A free-standing 2D crystal of GeBrI (biaxial strain ε∥ = +0.5%) was studied in r2SCAN meta-GGA (remark: doubtful), where its conduction band minimum below the vacuum level equals 4.1 eV.
Within GFN1-xTB (tight binding), beta-silicon nitride (P63/m) (shear strain of +1.5% between the [11-20] and [1-100] directions) is found to have a me* of 1.27 m_e. When Si3N4 (amorphous) is measured, the electron mass is 0.5 m_e (film, approximate value).